Na2MgHg intermetallic (P6_3/mmc, No. 194) was studied in LDA, where its ΔHf equals -0.2 eV/atom.

Ge2Sb2STe4 (Cm) was studied in GGA-PBE, where its ΔHf equals -0.1 eV/atom.

Within GGA-PBE, Cu3HgC (Pm-3m) is found to have a ΔHf of 0.4 eV/atom.

Cr3SnO8 (Pmmm) was studied in GGA-PBE, where its ΔHf equals -1.8 eV/atom.

tin carbide (Sn3C) (R3m, No. 160) was studied in GGA-PBE, where its ΔHf equals 0.5 eV/atom.

Within GGA-PBE, B1 ScS is found to have a ΔHf of -1.9 eV/atom. Experimentally, it has a formation enthalpy of -413 kJ/mol (NaCl type, 298 K).

yttrium scandium nitride (Y2Sc3N5) (C2/m, No. 12) was studied in GGA-PBE, where its ΔHf equals -1.8 eV/atom.

Within PBE+U, Cu2Cr3SbO8 (R-3m) is found to have a ΔHf of -1.8 eV/atom.